DFT results

Mg2VO3 [Immm, no. 71] / r²SCAN+U / mean electron mass: 0.39 m_e
NH4(HCl)4Cl [I41/a, no. 88] / r²SCAN+rVV10 / mean electron mass: 0.50 m_e
V2Se3 [P1] / r²SCAN / mean electron mass: 3.20 m_e
BaSr7Mn3Ti5O24 [Cm] / r²SCAN+U / mean electron mass: 0.50 m_e
Na3GaRh2O6 [C2/m] / r²SCAN / mean electron mass: 2.30 m_e
AcPuO5 [Immm, no. 71] / r²SCAN / mean electron mass: 2.90 m_e
CsKBeBr4 [P21/m] / r²SCAN+rVV10 / mean electron mass: 0.35 m_e
C16H16NOP [P21, no. 4] / r²SCAN+rVV10 / mean electron mass: 17.00 m_e
NaBr·H2O [Pmma, no. 51] / r²SCAN+rVV10 / mean electron mass: 0.40 m_e
Na2TlTaO4 [I-42m, no. 121] / r²SCAN / mean electron mass: 0.67 m_e
Ra4SrH10 [R-3m, no. 166] / r²SCAN / mean electron mass: 0.50 m_e
RbUOCl4 [C2/m] / r²SCAN+rVV10 / mean electron mass: 24.00 m_e
Co3OF5 [P21, no. 4] / r²SCAN+U / mean electron mass: 46.00 m_e
K2CuP2O7 [Pnma] / r²SCAN / mean electron mass: 14.00 m_e
Li2Ba2UN4 [C2/m, no. 12] / r²SCAN / mean electron mass: 3.20 m_e
Tl2UBr4F2 [C2/m, no. 12] / r²SCAN+U / mean electron mass: 46.00 m_e
Co2Ti3Sb(PO4)6 [P1, no. 1] / r²SCAN+U / mean electron mass: 37.00 m_e
Sr2InRuO6 [C2/m] / r²SCAN / mean electron mass: 2.80 m_e
Rb4InI5 [I4, no. 79] / r²SCAN+rVV10 / mean electron mass: 0.51 m_e
Rb3Ac2BiSe6 [C2/m] / r²SCAN+rVV10 / mean electron mass: 0.94 m_e
Ba2Np3S8 [C2/m, no. 12] / r²SCAN+rVV10 / mean electron mass: 11.00 m_e
Eu2O2(CO3) [Cmcm, no. 63] / r²SCAN / mean electron mass: 11.00 m_e
AcVO4 [I41/amd, no. 141] / r²SCAN / mean electron mass: 1.30 m_e
ordered CuW0.75Mo0.25O4 [P1, no. 1] / r²SCAN / mean electron mass: 9.80 m_e